Relaxed structures from a DFT study of the etch step (*Si)2(*SiCl)SiCl + Cl(g) → (*Si)(*SiCl)SiCl2 + *Si• (Cl• breaking the Si-Si back bond) on Si(100)-(2×1), with one Cl on each dimer atom

They can include metastable forms and reference structures, such as a clean host or a free molecule. Learned potentials proposed many of the starting structures, and made any amorphous part.

A slab (Cl9H16Si56, net moment 1 μB), relaxed in r2SCAN+rVV10 with the first 32 atoms held:
81
Lattice="10.8715 0 0 0 10.8715 0 0 0 25" pbc="T T F"
H 0.805 0.805 6.004
H 6.24 0.804 6
H 1.913 1.913 6.004
H 7.35 1.914 6
H 3.523 3.523 6.004
H 8.958 3.522 6
H 4.63 4.63 6.004
H 10.068 4.632 6
H 0.804 6.24 6
H 6.241 6.241 6.004
H 1.914 7.35 6
H 7.348 7.348 6.004
H 3.522 8.958 6
H 8.959 8.959 6.004
H 4.632 10.068 6
H 10.066 10.066 6.004
Si 0 0 6.927
Si 5.436 0 6.927
Si 2.718 2.718 6.927
Si 8.154 2.718 6.927
Si 0 5.436 6.927
Si 5.436 5.436 6.927
Si 2.718 8.154 6.927
Si 8.154 8.154 6.927
Si 4.077 1.359 8.286
Si 9.513 1.359 8.286
Si 1.359 4.077 8.286
Si 6.795 4.077 8.286
Si 4.077 6.795 8.286
Si 9.513 6.795 8.286
Si 1.359 9.513 8.286
Si 6.795 9.513 8.286
Si 8.131 0.028 9.643
Si 5.454 2.707 9.641
Si 10.845 2.742 9.642
Si 8.164 5.419 9.642
Si 2.698 5.459 9.646
Si 0.034 8.128 9.637
Si 5.416 8.17 9.647
Si 2.745 10.835 9.643
Si 1.361 1.354 10.902
Si 4.088 4.094 10.932
Si 6.789 6.793 10.941
Si 9.529 9.515 10.9
Si 6.789 1.376 11.073
Si 9.497 4.08 11.071
Si 1.362 6.791 11.086
Si 4.074 9.489 11.092
Si 2.72 2.718 12.216
Si 8.181 8.161 12.22
Si 0.009 10.87 12.229
Si 5.431 5.444 12.293
Si 5.431 0.008 12.455
Si 8.137 2.739 12.486
Si 10.854 5.439 12.466
Si 2.72 8.124 12.518
Si 1.379 3.965 13.647
Si 9.581 1.301 13.692
Si 3.978 1.411 13.697
Si 9.44 6.864 13.728
Si 6.904 9.486 13.665
Si 1.288 9.573 13.724
Si 6.717 4.158 13.782
Si 4.174 6.734 13.811
Si 2.191 0.504 14.933
Si 0.49 2.208 14.92
Si 5.983 7.762 14.93
Si 10.361 8.668 14.931
Si 8.677 10.386 14.917
Si 4.95 3.109 14.978
Si 7.651 5.982 14.984
Si 3.655 5.105 15.475
Cl 1.76 5.396 16.292
Cl 5.647 2.257 16.718
Cl 5.48 8.654 16.721
Cl 2.65 0.057 16.887
Cl 10.791 2.616 16.853
Cl 8.3 5.489 16.875
Cl 10.815 8.273 16.9
Cl 8.27 10.847 16.876
Cl 4.79 5.515 17.174

A slab (Cl9H16Si56, net moment 1 μB), relaxed in r2SCAN+rVV10 with the first 32 atoms held:
81
Lattice="10.8715 0 0 0 10.8715 0 0 0 27.5" pbc="T T F"
H 0.805 0.805 6.004
H 6.24 0.804 6
H 1.913 1.913 6.004
H 7.35 1.914 6
H 3.523 3.523 6.004
H 8.958 3.522 6
H 4.63 4.63 6.004
H 10.068 4.632 6
H 0.804 6.24 6
H 6.241 6.241 6.004
H 1.914 7.35 6
H 7.348 7.348 6.004
H 3.522 8.958 6
H 8.959 8.959 6.004
H 4.632 10.068 6
H 10.066 10.066 6.004
Si 0 0 6.927
Si 5.436 0 6.927
Si 2.718 2.718 6.927
Si 8.154 2.718 6.927
Si 0 5.436 6.927
Si 5.436 5.436 6.927
Si 2.718 8.154 6.927
Si 8.154 8.154 6.927
Si 4.077 1.359 8.286
Si 9.513 1.359 8.286
Si 1.359 4.077 8.286
Si 6.795 4.077 8.286
Si 4.077 6.795 8.286
Si 9.513 6.795 8.286
Si 1.359 9.513 8.286
Si 6.795 9.513 8.286
Si 8.133 0.018 9.639
Si 5.457 2.701 9.647
Si 10.854 2.738 9.639
Si 8.172 5.414 9.647
Si 2.695 5.461 9.639
Si 0.031 8.129 9.644
Si 5.41 8.176 9.639
Si 2.743 10.84 9.644
Si 1.359 1.35 10.915
Si 4.061 4.087 10.934
Si 6.782 6.811 10.935
Si 9.521 9.512 10.915
Si 6.785 1.348 11.07
Si 9.524 4.086 11.07
Si 1.381 6.8 11.085
Si 4.071 9.491 11.085
Si 2.713 2.703 12.24
Si 5.455 5.415 12.241
Si 8.168 8.158 12.24
Si 0.009 10.862 12.242
Si 8.156 2.716 12.432
Si 0.023 5.444 12.466
Si 2.727 8.145 12.516
Si 5.428 10.849 12.466
Si 9.57 1.301 13.679
Si 4.003 1.398 13.711
Si 1.436 4.01 13.714
Si 6.744 4.127 13.699
Si 9.473 6.868 13.712
Si 6.862 9.436 13.715
Si 1.285 9.587 13.769
Si 3.877 6.995 14.313
Si 0.465 2.237 14.907
Si 4.983 3.162 14.906
Si 7.709 5.889 14.906
Si 8.634 10.406 14.908
Si 2.184 0.551 14.954
Si 3.242 4.808 15.007
Si 6.063 7.63 15.008
Si 10.32 8.687 14.954
Cl 2.857 8.016 15.879
Cl 8.16 0.106 16.824
Cl 5.554 2.641 16.809
Cl 10.766 2.711 16.823
Cl 8.23 5.317 16.81
Cl 2.639 0.271 16.941
Cl 10.6 8.232 16.941
Cl 2.729 4.883 17.003
Cl 5.989 8.143 17.004

A slab (Cl9H16Si56), relaxed in r2SCAN+rVV10 with the first 32 atoms held:
81
Lattice="10.8715 0 0 0 10.8715 0 0 0 27.5" pbc="T T F"
H 0.805 0.805 6.004
H 6.24 0.804 6
H 1.913 1.913 6.004
H 7.35 1.914 6
H 3.523 3.523 6.004
H 8.958 3.522 6
H 4.63 4.63 6.004
H 10.068 4.632 6
H 0.804 6.24 6
H 6.241 6.241 6.004
H 1.914 7.35 6
H 7.348 7.348 6.004
H 3.522 8.958 6
H 8.959 8.959 6.004
H 4.632 10.068 6
H 10.066 10.066 6.004
Si 0 0 6.927
Si 5.436 0 6.927
Si 2.718 2.718 6.927
Si 8.154 2.718 6.927
Si 0 5.436 6.927
Si 5.436 5.436 6.927
Si 2.718 8.154 6.927
Si 8.154 8.154 6.927
Si 4.077 1.359 8.286
Si 9.513 1.359 8.286
Si 1.359 4.077 8.286
Si 6.795 4.077 8.286
Si 4.077 6.795 8.286
Si 9.513 6.795 8.286
Si 1.359 9.513 8.286
Si 6.795 9.513 8.286
Si 8.131 0.027 9.645
Si 5.456 2.706 9.64
Si 10.842 2.744 9.645
Si 8.171 5.419 9.649
Si 2.695 5.458 9.648
Si 0.03 8.129 9.638
Si 5.418 8.166 9.646
Si 2.745 10.839 9.64
Si 1.353 1.351 10.9
Si 4.084 4.087 10.928
Si 6.79 6.79 10.942
Si 9.522 9.511 10.905
Si 6.793 1.377 11.074
Si 9.509 4.083 11.088
Si 1.352 6.789 11.085
Si 4.073 9.491 11.08
Si 0.003 -0.001 12.231
Si 2.718 2.71 12.216
Si 8.181 8.151 12.231
Si 5.422 5.444 12.286
Si 5.434 -0.001 12.447
Si 8.132 2.748 12.497
Si 0.011 5.431 12.507
Si 2.71 8.135 12.5
Si 9.59 1.318 13.691
Si 3.978 1.39 13.685
Si 1.467 3.998 13.702
Si 9.432 6.851 13.749
Si 6.891 9.475 13.667
Si 1.275 9.565 13.725
Si 6.688 4.155 13.789
Si 4.136 6.726 13.784
Si 2.194 0.488 14.931
Si 0.524 2.221 14.929
Si 5.954 7.745 14.94
Si 10.343 8.671 14.946
Si 8.669 10.396 14.919
Si 4.905 3.103 14.971
Si 7.624 5.972 14.998
Si 3.467 5.054 15.361
Cl 1.666 5.527 16.332
Cl 5.593 2.256 16.716
Cl 5.477 8.633 16.736
Cl 2.656 0.032 16.881
Cl 8.242 0.002 16.868
Cl 10.818 2.61 16.862
Cl 8.257 5.488 16.894
Cl 10.777 8.325 16.926
Cl 4.702 5.482 17.04

A slab (Cl9H16Si56, net moment 1 μB), relaxed in r2SCAN+rVV10 with the first 32 atoms held:
81
Lattice="10.8715 0 0 0 10.8715 0 0 0 27.5" pbc="T T F"
H 0.805 0.805 6.004
H 6.24 0.804 6
H 1.913 1.913 6.004
H 7.35 1.914 6
H 3.523 3.523 6.004
H 8.958 3.522 6
H 4.63 4.63 6.004
H 10.068 4.632 6
H 0.804 6.24 6
H 6.241 6.241 6.004
H 1.914 7.35 6
H 7.348 7.348 6.004
H 3.522 8.958 6
H 8.959 8.959 6.004
H 4.632 10.068 6
H 10.066 10.066 6.004
Si 0 0 6.927
Si 5.436 0 6.927
Si 2.718 2.718 6.927
Si 8.154 2.718 6.927
Si 0 5.436 6.927
Si 5.436 5.436 6.927
Si 2.718 8.154 6.927
Si 8.154 8.154 6.927
Si 4.077 1.359 8.286
Si 9.513 1.359 8.286
Si 1.359 4.077 8.286
Si 6.795 4.077 8.286
Si 4.077 6.795 8.286
Si 9.513 6.795 8.286
Si 1.359 9.513 8.286
Si 6.795 9.513 8.286
Si 8.132 0.022 9.644
Si 5.457 2.697 9.644
Si 10.85 2.739 9.644
Si 8.175 5.414 9.644
Si 2.696 5.458 9.645
Si 0.022 8.132 9.645
Si 5.414 8.176 9.644
Si 2.74 10.849 9.644
Si 1.359 1.358 10.923
Si 4.077 4.077 10.923
Si 6.794 6.795 10.923
Si 9.513 9.513 10.923
Si 6.794 1.359 11.077
Si 9.513 4.077 11.077
Si 1.359 6.795 11.079
Si 4.076 9.512 11.079
Si 0 0 12.247
Si 2.718 2.717 12.245
Si 5.436 5.436 12.247
Si 8.153 8.154 12.245
Si 5.436 0 12.481
Si 8.154 2.718 12.479
Si -0.001 5.435 12.48
Si 2.718 8.154 12.482
Si 9.579 1.293 13.726
Si 4.009 1.426 13.727
Si 1.426 4.009 13.725
Si 6.729 4.143 13.726
Si 4.143 6.727 13.729
Si 9.444 6.862 13.724
Si 6.861 9.446 13.727
Si 1.291 9.579 13.729
Si 2.212 0.506 14.948
Si 4.932 3.223 14.946
Si 3.219 4.932 14.95
Si 5.941 7.649 14.948
Si 10.367 8.655 14.949
Si 8.659 10.368 14.945
Si 0.5 2.216 14.951
Si 7.652 5.936 14.95
Cl 2.712 0.004 16.876
Cl 8.16 0.001 16.873
Cl 5.434 2.725 16.874
Cl 10.87 2.724 16.874
Cl 2.709 5.418 16.873
Cl 8.162 5.436 16.872
Cl 5.441 8.148 16.876
Cl 10.853 8.14 16.872
Cl 10.675 5.187 19.093

A slab (Cl9H16Si56, net moment 1 μB), relaxed in r2SCAN+rVV10 with the first 32 atoms held:
81
Lattice="10.8715 0 0 0 10.8715 0 0 0 27.5" pbc="T T F"
H 0.805 0.805 6.004
H 6.24 0.804 6
H 1.913 1.913 6.004
H 7.35 1.914 6
H 3.523 3.523 6.004
H 8.958 3.522 6
H 4.63 4.63 6.004
H 10.068 4.632 6
H 0.804 6.24 6
H 6.241 6.241 6.004
H 1.914 7.35 6
H 7.348 7.348 6.004
H 3.522 8.958 6
H 8.959 8.959 6.004
H 4.632 10.068 6
H 10.066 10.066 6.004
Si 0 0 6.927
Si 5.436 0 6.927
Si 2.718 2.718 6.927
Si 8.154 2.718 6.927
Si 0 5.436 6.927
Si 5.436 5.436 6.927
Si 2.718 8.154 6.927
Si 8.154 8.154 6.927
Si 4.077 1.359 8.286
Si 9.513 1.359 8.286
Si 1.359 4.077 8.286
Si 6.795 4.077 8.286
Si 4.077 6.795 8.286
Si 9.513 6.795 8.286
Si 1.359 9.513 8.286
Si 6.795 9.513 8.286
Si 8.13 0.028 9.643
Si 5.454 2.707 9.641
Si 10.844 2.742 9.642
Si 8.164 5.42 9.642
Si 2.698 5.459 9.646
Si 0.034 8.128 9.637
Si 5.415 8.17 9.647
Si 2.745 10.836 9.643
Si 1.36 1.354 10.903
Si 4.088 4.095 10.932
Si 6.789 6.793 10.94
Si 9.529 9.515 10.9
Si 6.789 1.375 11.073
Si 9.497 4.08 11.071
Si 1.362 6.791 11.086
Si 4.074 9.489 11.092
Si 2.721 2.719 12.217
Si 8.181 8.161 12.22
Si 0.009 10.87 12.229
Si 5.431 5.445 12.293
Si 5.431 0.008 12.455
Si 8.137 2.738 12.486
Si 10.854 5.439 12.466
Si 2.719 8.124 12.517
Si 1.379 3.964 13.647
Si 9.58 1.3 13.692
Si 3.977 1.41 13.697
Si 9.44 6.863 13.728
Si 6.903 9.486 13.665
Si 1.288 9.572 13.724
Si 6.716 4.158 13.782
Si 4.173 6.733 13.811
Si 2.19 0.503 14.933
Si 0.489 2.207 14.921
Si 5.982 7.762 14.93
Si 10.36 8.667 14.931
Si 8.677 10.385 14.917
Si 4.949 3.109 14.977
Si 7.65 5.981 14.984
Si 3.653 5.104 15.473
Cl 1.759 5.395 16.291
Cl 5.646 2.257 16.718
Cl 5.481 8.654 16.722
Cl 2.649 0.058 16.887
Cl 10.789 2.616 16.853
Cl 8.299 5.49 16.875
Cl 10.817 8.272 16.899
Cl 8.27 10.846 16.877
Cl 4.788 5.515 17.173

A slab (Cl9H16Si56, net moment 1 μB), relaxed in r2SCAN+rVV10 with the first 32 atoms held:
81
Lattice="10.8715 0 0 0 10.8715 0 0 0 27.5" pbc="T T F"
H 0.805 0.805 6.004
H 6.24 0.804 6
H 1.913 1.913 6.004
H 7.35 1.914 6
H 3.523 3.523 6.004
H 8.958 3.522 6
H 4.63 4.63 6.004
H 10.068 4.632 6
H 0.804 6.24 6
H 6.241 6.241 6.004
H 1.914 7.35 6
H 7.348 7.348 6.004
H 3.522 8.958 6
H 8.959 8.959 6.004
H 4.632 10.068 6
H 10.066 10.066 6.004
Si 0 0 6.927
Si 5.436 0 6.927
Si 2.718 2.718 6.927
Si 8.154 2.718 6.927
Si 0 5.436 6.927
Si 5.436 5.436 6.927
Si 2.718 8.154 6.927
Si 8.154 8.154 6.927
Si 4.077 1.359 8.286
Si 9.513 1.359 8.286
Si 1.359 4.077 8.286
Si 6.795 4.077 8.286
Si 4.077 6.795 8.286
Si 9.513 6.795 8.286
Si 1.359 9.513 8.286
Si 6.795 9.513 8.286
Si 8.131 0.028 9.643
Si 5.454 2.708 9.642
Si 10.845 2.741 9.641
Si 8.162 5.42 9.641
Si 2.698 5.459 9.646
Si 0.035 8.128 9.637
Si 5.416 8.17 9.648
Si 2.746 10.834 9.644
Si 1.361 1.352 10.902
Si 4.087 4.094 10.934
Si 6.787 6.793 10.942
Si 9.529 9.515 10.898
Si 6.788 1.375 11.073
Si 9.495 4.078 11.067
Si 1.363 6.792 11.086
Si 4.075 9.488 11.094
Si 2.719 2.72 12.217
Si 8.18 8.162 12.218
Si 0.01 10.868 12.229
Si 5.432 5.442 12.296
Si 5.431 0.01 12.457
Si 8.139 2.736 12.485
Si 10.85 5.44 12.459
Si 2.722 8.122 12.521
Si 1.363 3.959 13.639
Si 9.579 1.297 13.691
Si 3.979 1.416 13.699
Si 9.441 6.866 13.723
Si 6.906 9.488 13.665
Si 1.292 9.574 13.724
Si 6.723 4.158 13.782
Si 4.178 6.731 13.818
Si 2.192 0.506 14.934
Si 0.486 2.205 14.921
Si 5.987 7.764 14.93
Si 10.366 8.665 14.928
Si 8.681 10.381 14.919
Si 4.962 3.108 14.982
Si 7.657 5.983 14.983
Si 3.691 5.108 15.502
Cl 1.793 5.363 16.314
Cl 5.663 2.245 16.715
Cl 5.475 8.66 16.716
Cl 2.648 0.065 16.891
Cl 10.781 2.614 16.852
Cl 8.316 5.491 16.87
Cl 10.831 8.259 16.892
Cl 8.279 10.834 16.882
Cl 4.828 5.516 17.196
